Crystal  Symmetry  Case  Method  Remark  Result
alpha-LiNbWO6  -  neutral niobium-on-tungsten antisite, 36-site supercell  mBJ  -  calculated maximum bandgap in the neighbourhood of the Fermi energy 3.199 eV; calculated E_gap (HOMO-LUMO) 0.000 eV
Rh2AgZn3  Cmmm  neutral silver-on-zinc antisite (14-fold site), vs. pure elements, 24 atoms/cell  vdW-DF3-opt1  doubtful: it includes the strain energy of another functional's geometry  energy of formation 1.18 eV
Li3SbO4  P2/c  -  HSE  -  minimum nearest-neighbour distance 1.931 Å
Ca4MnCu5Ni2As8  I-42m  -  PET-OMat-S (machine-learned potential)  -  enthalpy of formation -0.52 eV per atom